Simulation summary

When tetragonal Mo$_4$Pd$_3$Au (P4mm) is calculated with PBEsol, the total magnetic moment per atom is 0.00 μ_B/atom.
We ran r²SCAN+rVV10 on AgPbBiO2Te (P4/nmm) and found that its total magnetic moment per atom is 0.00 μ_B/atom.
When Ta4RePt2 (P21/m) is calculated with r2SCAN, the total magnetic moment per atom is 0.00 μ_B/atom.
We ran r2SCAN on Mo3ZnSi5 (Fdd2) and found that its total magnetic moment per atom is 0.00 μ_B/atom.
We ran r²SCAN+rVV10 on triclinic LiCa$_2$IBr$_2$ClF (P$\bar{1}$) and found that its total magnetic moment per atom is 0.00 μ_B/atom.
When tetragonal YHf$_2$N$_4$ (I$\bar{4}$2d) is calculated with r2SCAN, the total magnetic moment per atom is 0.00 μ_B/atom.
When tetragonal Sc$_2$CF (I4$_1$/amd) is calculated with r2SCAN, the total magnetic moment per atom is 0.00 μ_B/atom.
We ran r2SCAN on orthorhombic bismuth tantalate (Pnna) and found that its total magnetic moment per atom is 0.00 μ_B/atom.
When tetragonal LuScAs$_2$ (I4$_1$/amd) is calculated with r2SCAN, the total magnetic moment per atom is 0.00 μ_B/atom.
We ran r2SCAN on orthorhombic Na$_3$Ca$_2$NbO$_6$ (Fddd) and found that its total magnetic moment per atom is 0.00 μ_B/atom.
When orthorhombic Mg$_{12}$TeS$_{11}$ (Pmmm) is calculated with r2SCAN, the total magnetic moment per atom is 0.00 μ_B/atom.
When monoclinic C$_3$H$_{10}$PO$_3$N (P2$_1$) is calculated with r²SCAN+rVV10, the total magnetic moment per atom is 0.00 μ_B/atom.
We ran r2SCAN on trigonal Y$_7$Ir$_{16}$O$_{45}$(BO$_3$) (P31m) (remark: the magnetic order is undecided) and found that its total magnetic moment per atom is 0.10 μ_B/atom.
We ran HSE06 on tetragonal MgBe$_3$S$_4$ (I$\bar{4}$2m) and found that its total magnetic moment per atom is 0.00 μ_B/atom.
We ran r2SCAN on KEr2CuS4 (Cmcm) (remark: 4f moments left out) and found that its total magnetic moment per atom is 0.00 μ_B/atom.
When monoclinic NiCoTe$_4$ (P2/m) is calculated with r2SCAN, the total magnetic moment per atom is 0.10 μ_B/atom.